Calculated properties

We ran rev-vdW-DF2 on MoS$_{2}$ [P$\bar{6}$m2, No. 187] and found that its net magnetization is 0.00 μB/atom.